PBE gives CaBe₂P₂ (space group #12) (remark: doubtful) an average ε∞ of 9.592 and a long-wavelength index of refraction (isotropic average) of 3.097. PBEsol gives CdHgPI (space group #25) (remark: doubtful) an average ε∞ of 8.561 and a long-wavelength index of refraction (isotropic average) of 2.926. PBEsol predicts that ordered Zn₀.₅Cd₀.₅CO₃ (space group #148) has an average ε∞ of 3.448, a long-wavelength index of refraction (isotropic average) of 1.857 and a ne − no of -0.255. PBEsol gives Sn₃PbF₈ (space group #221) an average ε∞ of 3.757, a long-wavelength index of refraction (isotropic average) of 1.938 and a ne − no of 0.000. PBE gives chalcopyrite CuAlS₂ an average ε∞ of 6.684 and a long-wavelength index of refraction (isotropic average) of 2.585. Measurements on it find a refractive index of 2.4 (chalcopyrite). PBEsol predicts that ordered Hf₀.₇₅Ti₀.₂₅O₂ (space group #71) has an average ε∞ of 5.428 and a long-wavelength index of refraction (isotropic average) of 2.330.